At the RPBE ΔSCF on r2SCAN+rVV10 geometries level, a surface Ti atom (bonded to 3 O, and to O and N of the adsorbate; 0.8 Å above the adsorbate-free surface's top heavy atom) beside intact adsorbed NO on TiN(111) slab capped by a complete O plane in place of the next N plane, with one O–H bond per three capping O atoms (coverage = 1.08/nm2) (remark: its lab check passed, but had no case like this; an idealized termination; a bond of the surface opens) shows a Ti 2p3/2 relative binding energy (substrate line set to zero) of 1.17 eV.

At the RPBE ΔSCF on r2SCAN+rVV10 geometries level, a surface Ti atom (bonded to 6 Si, and to F and N of the adsorbate; 0.1 Å above the adsorbate-free surface's top heavy atom) beside reacted NF3 (split into N (on Si and Ti), F (on Si) and 2 × F (on Ti)) on pristine C54 TiSi2(001) (coverage = 0.64/nm2) (remark: its lab check passed, but had no case like this; the thin slab distorts; the surface is metastable, as it has a lower form; other products may be lower) shows a Ti 2p3/2 relative binding energy (substrate line set to zero) of 1.22 eV.